First-principles data

We ran GGA-PBEsol on BeSSe$_{4}$Zn$_{4}$ (space group #160) and found that its lowest zone-centre optic mode frequency (negative when imaginary) is 40.90 cm-1.
We ran SevenNet-0 (machine-learned potential) on Pb3Sn2S2Se3 (space group R3m) and found that its lowest zone-centre optic mode frequency (negative when imaginary) is -38.52 cm-1.